{"formula": "N on O's site near the interface of amorphous HfO2 on amorphous InGaZn4O7", "case": "0.8 Å into the amorphous InGaZn4O7 from interface 2, at a site bonded to 1 Hf + 1 In + 2 Zn", "xc": "TASK", "remark": "one site in one model; a metastable level in HSE06; includes a wider rearrangement of the stack; the same calculation in HSE06 missed its lab check", "Fermi level above the amorphous InGaZn4O7 VBM at which charge states +1 and 0 have equal formation energy [eV]": 1.00}